rhombohedral Mg2P2Se6 (R-3) by r2SCAN+rVV10 with independent particles and HSE06's gap, where absorption reaches 1 per μm (remark: 0.42 eV above the gap) → photon energy at which the absorption coefficient reaches 1 μm⁻¹ 3.43 eV